First-principles data

According to optB86b-vdW, rhombohedral La2GeI2 in R-3m has an energy of formation of -1.30 eV per atom.